DFT results

baddeleyite-type hafnium oxide, defect pair of C at the O position and Nb at the Hf position
functional: HSE06
remark: shallow levels aren't counted
most negative thermodynamically stable charge state: -3 e